When half-Heusler HfIrAs is calculated with r2SCAN meta-GGA, the bulk modulus B0 is 175 GPa.

When Tl4MoF7 in C2/m is calculated with r²SCAN+U, the maximum integrated spin magnetization within an atomic sphere is 1.73 Bohr magnetons.